Q: What does GGA-PBEsol give for Σ5 (210)[001] STGB self-diffusion in fcc Ir (remark: the same calculation in r2SCAN missed its lab check)?
A: The E$_{vf}$ of Ir is 1.46 eV and the formation energy of the Ir self-interstitial atom (SIA) is 2.02 eV.